Computed values

* the gas-phase dissociative ionization e⁻ + NiCl2(AsH3) → NiCl2⁺ + AsH3 + 2 e⁻: B2GP-PLYP-D3(BJ)//ωB97X-D3(BJ) (remark: not checked against measurements; a ground state's spin is unsure) thermochemical threshold energy at 0 K 12.14 eV
* gas-phase dissociative electron attachment e⁻ + Me2SO → CH3SO + CH3⁻, parent molecule: dimethyl sulfoxide: PBE0-D3(BJ)//ωB97X-D3(BJ) (remark: not checked against measurements) thermochemical threshold energy at 0 K 2.25 eV